Simulation summary

TiSe2, two-dimensional crystal | PBE | electron work function: 5.37 eV
BiSbI6, sheet | HSE06 | calculated minimum direct band gap: 3.050 eV